crystal  space group  case  method  remark  DOS near E$_{F}$ (about ±0.4 eV) [states/eV per atom]
NbWO$_{4}$  #187  neutral V$_{\mathrm{Nb}}$, 24-atom cell  PBE+D3(BJ)  doubtful  0.174
Si$_{3}$C  #115  As$_{\mathrm{Si}}$ (next to 2 C), under +1.2% of biaxial strain in the (001) plane, 1 in 24  GGA-PBEsol  -  0.143
fluorite-type Al$_{2}$Cu  -  -  GGA-PBEsol  -  0.276
CuAl$_{3}$  #123  -  DFT-LDA  -  0.335
LiFeP  P4/nmm  -  r2SCAN+rVV10  -  0.548
ZrTi2N3  P2/m  -  GGA-PBEsol  -  0.397
AuInSn$_{2}$  #187  Zn$_{\mathrm{Au}}$, 12.5% Zn  WC  -  0.458
HfZr$_{2}$TiN$_{4}$  #10  W$_{\mathrm{Zr}}$ (site 2 of 2), under +1.2% of biaxial strain in the (001) plane ({0001} on the underlying hexagonal axes), 25% W  WC  -  0.391
Ir$_{2}$Pd  #139  -  rev-vdW-DF2  -  1.224
TaWN$_{2}$  #187  O$_{\mathrm{N}}$, 25% O  WC+SOC  -  0.308
WGeSi  I4mm  Bi substituting for Ge, 1 in 9  GGA-PBE  -  0.217
ScNi$_{2}$  #227  -  r²SCAN  -  0.759
YNiAl  #189  -  DFT-LDA  -  0.723
Ta$_{3}$Nb$_{3}$C$_{2}$N$_{4}$  #8  Si$_{\mathrm{C}}$ (next to 4 Nb and 2 Ta), 25% Si  GGA-PBEsol  -  0.369
CoPt$_{2}$NiSi$_{4}$  #6  neutral Co$_{\mathrm{Pt}}$ (next to 2 Co, 2 Pt and 6 Si), 32-atom cell  DFT-LDA  -  0.287
PtSeTe  #156  Sb$_{\mathrm{Pt}}$, 1 in 9  RPBE  doubtful  0.347